Simulation summary

Within hybrid DFT (HSE06), InAl3AsSb3 in Amm2 is found to have a lowest photon energy hν with α ≥ 10 μm⁻¹ of 2.417 eV, a reflectivity at 589 nm of 33.70 %, a refractive index at 589 nm of 3.759, an optical extinction coefficient at a wavelength of 589 nm of 0.166, a refractive index at 193 nm of 1.065 and an optical extinction coefficient at a wavelength of 193 nm of 2.569.
Within B3PW91, Sb2STe2 in P2/m (uniaxial ε_[010] = +2%, ε_⊥ = 0) is found to have a lowest photon energy hν with α ≥ 10 μm⁻¹ of 1.505 eV, a reflectivity at 589 nm of 59.95 %, a refractive index at 589 nm of 6.226, an optical extinction coefficient at a wavelength of 589 nm of 3.158, a refractive index at 193 nm of 0.997 and an optical extinction coefficient at a wavelength of 193 nm of 1.790.
MoS2 in P-6m2 (under an applied pressure of 2 GPa) was studied in GW (G₀W₀@PBEsol), where its lowest photon energy hν with α ≥ 10 μm⁻¹ equals 2.298 eV, its reflectivity at 589 nm equals 38.71 %, its refractive index at 589 nm equals 4.290, its optical extinction coefficient at a wavelength of 589 nm equals 0.111, its refractive index at 193 nm equals 2.162 and its optical extinction coefficient at a wavelength of 193 nm equals 2.778. Measurements on MoS2 (hexagonal, P63/mmc) at ambient pressure find a refractive index of 4.7 (at 589 nm, single value for anisotropic crystal).
BaF2 in P63/mmc was studied in DFT (r2SCAN), where its lowest photon energy hν with α ≥ 10 μm⁻¹ equals 7.674 eV, its reflectivity at 589 nm equals 5.761 %, its refractive index at 589 nm equals 1.632, its optical extinction coefficient at a wavelength of 589 nm equals 0.000, its refractive index at 193 nm equals 1.815 and its optical extinction coefficient at a wavelength of 193 nm equals 0.000. Experiment gives BaF2 (Fm-3m) a refractive index of 1.47 (transparent region).